DFT results

Formula	Space group	System	Functional	Remark	Result
MnSi2	I4/mmm	(001) slab, 3.7 Å film	DFT-HSE06	-	density of states within about 0.2 eV of the Fermi level 0.257 states/eV per atom; spin polarisation near the Fermi level -28.38 %; largest spin moment on one atom 3.362 μB
SrPdSb	I41md	-	DFT (LDA)	-	density of states within about 0.2 eV of the Fermi level 0.418 states/eV per atom
VPdS2	P-6m2	(11-20) slab, 6.1 Å film	DFT (LDA)	-	density of states within about 0.2 eV of the Fermi level 0.692 states/eV per atom
Ni2Si	Pmmn	(010) surface, 9.4 Å film	DFT-r2SCAN	-	density of states within about 0.2 eV of the Fermi level 0.609 states/eV per atom
Au2Cu	Pnma	(100) slab, 8.3 Å film	optPBE-vdW	-	density of states within about 0.2 eV of the Fermi level 0.322 states/eV per atom
Sc2Pd2Ge3	Cmcm	(010) slab, 8.8 Å film	HSEsol	-	density of states within about 0.2 eV of the Fermi level 0.422 states/eV per atom
Ti2NbSb	P4/mmm	(110) slab, 7.3 Å film	r2SCAN+SOC	-	density of states within about 0.2 eV of the Fermi level 1.146 states/eV per atom
LaIrAuAl5	Imm2	-	DFT-PBEsol	-	density of states within about 0.2 eV of the Fermi level 0.323 states/eV per atom
PtCuGa4	P4/mmm	(101) surface, 13.5 Å film	r2SCAN+SOC	-	density of states within about 0.2 eV of the Fermi level 0.360 states/eV per atom
Y3C	R-3m	-	optB88-vdW	-	density of states within about 0.2 eV of the Fermi level 1.122 states/eV per atom; mean Fermi velocity 1.854 10⁵ m/s
kotulskite (PdTe)	-	(11-20) slab, 8.3 Å film	DFT (LDA)	-	density of states within about 0.2 eV of the Fermi level 0.528 states/eV per atom
PdPtSb2	P-3m1	(10-10) slab, 10.7 Å film	DFT-r2SCAN	doubtful	density of states within about 0.2 eV of the Fermi level 0.504 states/eV per atom